K3Cu2Cl6 (Immm)
functional: r2SCAN+rVV10
net moment: 0.00 μB per atom

LiMn₂O₁₂P₃ (P1̄, #2)
functional: r2SCAN+U
net moment: 0.00 μB per atom

MgNi7Sb2 (I4/mmm)
functional: r2SCAN
net moment: 0.08 μB per atom

Cl₈Fe₂KLi (C2/m, #12)
functional: r2SCAN+U+rVV10
net moment: 0.00 μB per atom